rhombohedral WTi2Si2C5 [R3m], N on the C site (N_{C}) (site 5 of 5), 5% N by GGA-PBEsol (remark: doubtful: a reported test of magnetic order or of stability may not show what is said of it) → density of states within about 0.4 eV of the Fermi level 0.211 states/eV per atom
L12 Pt3In [Pm-3m], Ga on the Pt site (Ga_{Pt}), 1 in 24 by r2SCAN meta-GGA → density of states within about 0.4 eV of the Fermi level 0.530 states/eV per atom
cubic Ba2MgRuO6 [Fm-3m] by r²SCAN+rVV10 (remark: not the ground state) → density of states within about 0.4 eV of the Fermi level 0.328 states/eV per atom, spin polarisation near the Fermi level 95.95 %, largest spin moment on one atom 1.178 μB
tetragonal Cu5SnAs [P4/mmm], neutral vacancy on the Cu sublattice (V_{Cu}) (11-fold site), 28-atom cell by HSE06 hybrid DFT → density of states within about 0.4 eV of the Fermi level 0.239 states/eV per atom
orthorhombic Nb5W [Cmmm], neutral vacancy on the Nb sublattice (V_{Nb}) (next to 8 Nb), 24-atom cell by HSE06 hybrid DFT → density of states within about 0.4 eV of the Fermi level 0.985 states/eV per atom
hexagonal Zr3Ti3CoSe2 [P-62m], Cl on the Se site (Cl_{Se}), 16.7% Cl by mBEEF → density of states within about 0.4 eV of the Fermi level 0.745 states/eV per atom
monoclinic Hf2TaSe3Te3 [Cm], neutral Ta on the Hf site (Ta_{Hf}) (next to 2 Se and 4 Te), 27-atom cell by r²SCAN+D3(BJ) → density of states within about 0.4 eV of the Fermi level 0.372 states/eV per atom
Ba2Sr4Bi3O2 [I4/mmm] by HSE06 hybrid DFT → density of states within about 0.4 eV of the Fermi level 0.485 states/eV per atom
InGaAlSb3 [Amm2], Ge substituting for Al, 1 in 4 by r²SCAN+rVV10 → density of states within about 0.4 eV of the Fermi level 0.330 states/eV per atom
tetragonal Nb5Ge2Sb [I4/mcm], neutral Sb on the Nb site (Sb_{Nb}) (11-fold site), 32-atom cell by HSE06 hybrid DFT → density of states within about 0.4 eV of the Fermi level 0.435 states/eV per atom
tetragonal SrCa6Mg2 [P4/mmm], La on the Ca site (La_{Ca}) (site 2 of 3), 1 in 24 by HSE06 hybrid DFT → density of states within about 0.4 eV of the Fermi level 0.887 states/eV per atom
monoclinic HfRuCo2B [P2/m], Ag on the Ru site (Ag_{Ru}), 1 in 6 by vdW-DF2 → density of states within about 0.4 eV of the Fermi level 0.487 states/eV per atom, spin polarisation near the Fermi level -16.82 %, net spin moment of the cell 2.797 μB, largest spin moment on one atom 0.340 μB
tetragonal Sr2AgCu3P4 [P-4m2] by HSE06 hybrid DFT → density of states within about 0.4 eV of the Fermi level 0.279 states/eV per atom
monoclinic Hf4Pt3Au [Pm], Pd on the Au site (Pd_{Au}), 1 in 4 by AM05 → density of states within about 0.4 eV of the Fermi level 0.670 states/eV per atom
tetragonal CaMg2Cu2 [I4/mmm], neutral Ca on the Mg site (Ca_{Mg}), 25-atom cell by r2SCAN meta-GGA → density of states within about 0.4 eV of the Fermi level 0.453 states/eV per atom
tetragonal Ru8GeSi7 [P4/mmm], Sb on the Si site (Sb_{Si}) (site 5 of 5), 14.3% Sb by LAK → density of states within about 0.4 eV of the Fermi level 0.246 states/eV per atom
orthorhombic TaCoGe [Pnma] by OFR2 → density of states within about 0.4 eV of the Fermi level 0.521 states/eV per atom
tetragonal Mn3Pt12Sn [P4/mmm], neutral vacancy on the Pt sublattice (V_{Pt}) (site 3 of 5), 32-atom cell by GGA-PBEsol → density of states within about 0.4 eV of the Fermi level 0.788 states/eV per atom, spin polarisation near the Fermi level 31.88 %, net spin moment of the cell 24.8 μB, largest spin moment on one atom 3.813 μB
tetragonal V3WMo4 [P4/mmm], neutral vacancy on the W sublattice (v_{W}), 32-atom cell by GGA-PBEsol → density of states within about 0.4 eV of the Fermi level 0.777 states/eV per atom
tetragonal MoSn5 [I4/mcm], neutral Mo on the Sn site (Mo_{Sn}) (9-fold site), 24-atom cell by HSE06 hybrid DFT → density of states within about 0.4 eV of the Fermi level 0.363 states/eV per atom
tetragonal CoNi2Sb [P4/mmm], Sn on the Sb site (Sn_{Sb}), 25% Sn by GGA-PBEsol → density of states within about 0.4 eV of the Fermi level 1.010 states/eV per atom
tetragonal ZrGaSe [P4/nmm] by HSE06 hybrid DFT → density of states within about 0.4 eV of the Fermi level 0.335 states/eV per atom
Ba2ScIrO6 [Fm-3m], neutral Ba interstitial, 30-atom cell by HSE06 hybrid DFT → density of states within about 0.4 eV of the Fermi level 0.057 states/eV per atom, spin polarisation near the Fermi level -63.15 %, net spin moment of the cell 4 μB, largest spin moment on one atom 0.972 μB
cubic Ti3Zn2O [P4132], Cu on the Zn site (Cu_{Zn}), 1 in 8 by r²SCAN+rVV10 → density of states within about 0.4 eV of the Fermi level 0.820 states/eV per atom
tetragonal PdAsO4 [I41md] by r2SCAN meta-GGA → density of states within about 0.4 eV of the Fermi level 0.326 states/eV per atom
rhombohedral Hf4TiV2N7 [R3m], Nb on the Hf site (Nb_{Hf}) (site 4 of 4), 25% Nb by DFT-LDA (remark: not the ground state; doubtful) → density of states within about 0.4 eV of the Fermi level 0.494 states/eV per atom
Sr2Rh2GeSi [P4mm], Ca substituting for Sr (next to 4 Rh and 4 Si), 1 in 8 by PBEsol+U → density of states within about 0.4 eV of the Fermi level 0.520 states/eV per atom
rhombohedral Mg4RhPd2Ag [R-3m], neutral vacancy on the Rh sublattice (V_{Rh}), 32-atom cell by TM → density of states within about 0.4 eV of the Fermi level 0.402 states/eV per atom
monoclinic NiPd2Si4 [C2/m] by r²SCAN-L → density of states within about 0.4 eV of the Fermi level 0.317 states/eV per atom
tetragonal Sc4AsSe3 [I4/mmm], Sb on the As site (Sb_{As}), 1 in 4 by HSE12 → density of states within about 0.4 eV of the Fermi level 0.346 states/eV per atom
Fe3As [Pm-3n], Si substituting for As, 1 in 8 by GGA-PBEsol → density of states within about 0.4 eV of the Fermi level 0.687 states/eV per atom, spin polarisation near the Fermi level -28.38 %, largest spin moment on one atom 2.285 μB
B20 NiSi [P213], Mg substituting for Si, 1 in 16 by HSE06 hybrid DFT → density of states within about 0.4 eV of the Fermi level 0.218 states/eV per atom